compound, method, remark, migration barrier of the interstitial F (along [1-10]) [eV], migration barrier of the interstitial F (along [33-2]) [eV]
F diffusion along the Σ11 (113)[1-10] symmetric tilt grain boundary in bcc Mo, DFT (r2SCAN), this method missed its lab check, 0.35, 2.65